According to PET-OMat-S+D3(BJ) (machine-learned potential), Ga2InN6Sc3 [P3m1, trigonal] ((0001)-plane biaxial strain: -3.6%) has a strain energy Es of 43.82 meV per atom and an average in-plane normal stress (+ tensile, − compressive) of -18.96 GPa.

According to PET-MAD-S 1.6 (machine-learned potential), MgPb2Se2Te [P-3m1, trigonal] (under uniaxial strain of +2.4% in the [0001] direction) has a strain energy Es of 2.850 meV per atom and a uniaxial normal stress (compression negative) of 1.391 GPa.

At the GFN1-xTB (tight binding) level, AlGa2In3N6 [P3m1, trigonal] (strained +4.5% in shear between [11-20] and [1-100]) shows a strain energy Es of 3.430 meV per atom and a shear stress of 1.691 GPa.

At the PET-OMAD-S (machine-learned potential) level, a freestanding sheet of indium(II) selenide (strained +1.5% along both in-plane axes) shows a strain energy Es of 3.141 meV per atom and a mean in-plane stress (σxx + σyy)/2 (negative in compression) of 0.935 N/m.

According to GFN1-xTB (tight binding), In4SbP3 [P-43m] (+2.4% biaxial strain in the (001) plane, other dimensions held) has a strain energy Es of 12.70 meV per atom and an average in-plane normal stress (+ tensile, − compressive) of 2.846 GPa.

According to DFT-PBEsol, Cu2InS4Sc [I-4, tetragonal] ((100)-plane biaxial strain: +1.5%) has a strain energy Es of 1.515 meV per atom and an average in-plane normal stress (+ tensile, − compressive) of 0.842 GPa.

According to SevenNet-l3i5+D3(BJ) (machine-learned potential), ferroelectric lithium metatantalate [R3c, rhombohedral] ((0001)-plane biaxial strain: -1.2%) has a strain energy Es of 2.158 meV per atom and an average in-plane normal stress (+ tensile, − compressive) of -2.742 GPa.

At the MACE-MPA-0 (machine-learned potential) level, bismuth vanadium tetraoxide [P4/nbm, tetragonal] ((001)-plane biaxial strain: -1%) shows a strain energy Es of 1.264 meV per atom and an average in-plane normal stress (+ tensile, − compressive) of -1.555 GPa.

According to DFT-PBE, HfO6SnSrZr [R3m, rhombohedral] ((0001)-plane biaxial strain: -0.5%) has a strain energy Es of 0.700 meV per atom and an average in-plane normal stress (+ tensile, − compressive) of -1.350 GPa.

According to SevenNet-0 (machine-learned potential), Al2CoCu [P4/mmm, tetragonal] (under uniaxial strain of +1.5% in the [100] direction) has a strain energy Es of 0.608 meV per atom and a uniaxial normal stress (compression negative) of 1.003 GPa.

According to rigid-ion Morse (force field), SnSi2O6 [C2] (-2.4% biaxial strain in the (001) plane) (remark: doubtful: it relaxed to a cell whose proportions differ from the given one's by over 8%) has a strain energy Es of 3.292 meV per atom and an average in-plane normal stress (+ tensile, − compressive) of -1.513 GPa.

At the DFT-r2SCAN level, Zr2TiGeO8 [Cm] (+3% biaxial strain in the (100) plane, other dimensions held) shows a strain energy Es of 21.68 meV per atom and an average in-plane normal stress (+ tensile, − compressive) of 8.530 GPa.

According to PET-OMat-S (machine-learned potential), AlLaSi [I4_1md, tetragonal] ((001)-plane biaxial strain: +2%) has a strain energy Es of 7.278 meV per atom and an average in-plane normal stress (+ tensile, − compressive) of 2.432 GPa.

At the MACE-MPA-0 (machine-learned potential) level, Fe2Mn [C2/m, monoclinic] (under uniaxial strain of -2.25% in the [100] direction) (remark: doubtful) shows a strain energy Es of 3.483 meV per atom and a uniaxial normal stress (compression negative) of -4.640 GPa.

At the MACE-MPA-0 (machine-learned potential) level, Li4Nb3Ti [Im-3m, cubic] ((111)-plane biaxial strain: -3%) shows a strain energy Es of 13.06 meV per atom and an average in-plane normal stress (+ tensile, − compressive) of -4.842 GPa.

At the MACE-MPA-0 (machine-learned potential) level, AlGa5P6 [P3m1, trigonal] (under uniaxial strain of -1% in the [1-100] direction) shows a strain energy Es of 0.728 meV per atom and a uniaxial normal stress (compression negative) of -1.104 GPa.

According to DFT-PBEsol, ordered Hf0.5Ti0.5O2 [I-4m2, tetragonal] (under uniaxial strain of +1% in the [001] direction) has a strain energy Es of 0.425 meV per atom and a uniaxial normal stress (compression negative) of 1.264 GPa.

According to DFT-HSE06, CdMgSn2O6 [R3] (-2.4% biaxial strain in the (11-20) plane) (remark: doubtful: it includes the strain energy of another functional's geometry) has a strain energy Es of -0.131 meV per atom.

According to DFT-r2SCAN, PbTe3Tl4 [I4/mcm, tetragonal] (under biaxial strain of +2.25% in the (001) plane, other dimensions fixed) has a strain energy Es of 6.928 meV per atom and an average in-plane normal stress (+ tensile, − compressive) of 1.409 GPa.

At the DFT-r2SCAN level, Ba4PdO6 [R-3c] (+2.4% biaxial strain in the (10-10) plane) (remark: doubtful) shows a strain energy Es of 8.770 meV per atom.

According to EAM (force field), ordered W0.5Mo0.5Co3 [P-6m2, hexagonal] (under biaxial strain of +1.6% in the (11-20) plane, other dimensions fixed) has a strain energy Es of -2.601 meV per atom and an average in-plane normal stress (+ tensile, − compressive) of 4.494 GPa.

According to PET-OMat-S (machine-learned potential), C7Nb3Ta2V2 [R3m, rhombohedral] (under uniaxial strain of -1% in the [0001] direction) has a strain energy Es of 1.336 meV per atom and a uniaxial normal stress (compression negative) of -3.914 GPa.

According to PET-OMAD-S+D3(BJ) (machine-learned potential), SeTe5Zn6 [P3m1, trigonal] (under uniaxial strain of +1% in the [1-100] direction) has a strain energy Es of 0.539 meV per atom and a uniaxial normal stress (compression negative) of 0.658 GPa.

At the PET-MAD-S 1.6 (machine-learned potential) level, C4NbTa2Ti [C2/m, monoclinic] (under uniaxial strain of +2% in the [100] direction) shows a strain energy Es of 4.428 meV per atom and a uniaxial normal stress (compression negative) of 6.573 GPa.

According to DFT-PBEsol, strontium nitride chloride [R-3m, rhombohedral] ((0001)-plane biaxial strain: +1%) has a strain energy Es of 1.496 meV per atom and an average in-plane normal stress (+ tensile, − compressive) of 1.117 GPa.

At the HSE06+D3(BJ)-ATM level, zinc-blende germanium carbide (under uniaxial strain of +3.6% in the [111] direction) (remark: doubtful: it includes the strain energy of another functional's geometry) shows a strain energy Es of 40.38 meV per atom.

According to DFT-r2SCAN, a freestanding sheet of S4SnZr (+1.6% in-plane uniaxial strain perpendicular to the shortest lattice vector) has a strain energy Es of 1.810 meV per atom and a 2D uniaxial stress σ (positive in tension) of 0.959 N/m.

According to DFT-PBE, calcite-type scandium orthoborate ((0001)-plane biaxial strain: +3.6%) has a strain energy Es of 26.51 meV per atom and an average in-plane normal stress (+ tensile, − compressive) of 11.48 GPa.

At the DFT (LDA) level, LaO6ScY2 [R3, rhombohedral] (under uniaxial strain of -2% in the [11-20] direction) shows a strain energy Es of 3.311 meV per atom and a uniaxial normal stress (compression negative) of -3.830 GPa.

At the PET-OMat-S+D3(BJ) (machine-learned potential) level, argutite (germanium(IV) oxide) (strained +2.25% in shear between [100] and [001]) shows a strain energy Es of 2.143 meV per atom and a shear stress of 3.141 GPa.

According to PET-OMat-S (machine-learned potential), AsMn2Na2Sb [P4mm, tetragonal] ((001)-plane biaxial strain: -1.5%) (remark: doubtful: it relaxed to a cell whose proportions differ from the given one's by over 8%) has a strain energy Es of 1.904 meV per atom and an average in-plane normal stress (+ tensile, − compressive) of -1.075 GPa.

According to DFT (LDA), ZnSnO3 [C2/m] (+1.5% uniaxial strain along [001]) has a strain energy Es of 0.773 meV per atom and a uniaxial normal stress (compression negative) of 1.646 GPa.